First-principles data

Compound; System; Functional; Remark; Result
thermal ALD cycle MoO2I2 / purge / HCOOH / purge for Mo on Mo(321); doses: 10 Pa for 2 s then 100 Pa for 10 s, with 5 s purges; a mean-field microkinetic model on RPBE//rev-vdW-DF2 (worse than guessing on published processes); "this model missed its lab check; every site acts as a step edge in the model; saturation is unsure, as dense layers rebuild the surface; no growth of Mo; that may be false, as this functional puts deposition too far uphill"; "net Mo growth per cycle (100 °C) 0.00 atoms/nm²; net Mo growth per cycle (200 °C) 0.00 atoms/nm²; net Mo growth per cycle (300 °C) 0.00 atoms/nm²; net Mo growth per cycle (400 °C) 0.00 atoms/nm²"
MoSi2 thermal ALD with alternating MoCl4 and SiH3Cl pulses, MoCl4 first, on Si-terminated tetragonal MoSi2(112); doses: 10 Pa for 2 s then 100 Pa for 10 s, with 5 s purges; a mean-field microkinetic model on optB88-vdW//rev-vdW-DF2 (worse than guessing on published processes); "this model missed its lab check; some by-products' volatility is assumed; saturation is unsure, as dense layers rebuild the surface; no growth of MoSi2; that may be false, as this functional puts deposition too far uphill"; "net Mo growth per cycle (100 °C) 0.00 atoms/nm²; net Si growth per cycle (100 °C) 0.00 atoms/nm²"
thermal ALD process for Mo3Si with MoOCl4 as the first precursor and SiH4 as the second reactant on Si-terminated Mo3Si(110); doses: 10 Pa for 2 s then 100 Pa for 10 s, with 5 s purges; a mean-field microkinetic model on rev-vdW-DF2 (worse than guessing on published processes); "this model missed its lab check; some by-products' volatility is assumed; saturation is unsure, as dense layers rebuild the surface; no growth of Mo3Si, with solid SiO2 favoured; that may be false, as this functional puts deposition too far uphill; the amount may depend on the film's assumed reach"; "net Mo growth per cycle (100 °C) 0.00 atoms/nm²; net Si growth per cycle (100 °C) 0.00 atoms/nm²; net Mo growth per cycle (200 °C) 0.0091 atoms/nm²; net Si growth per cycle (200 °C) 0.018 atoms/nm²"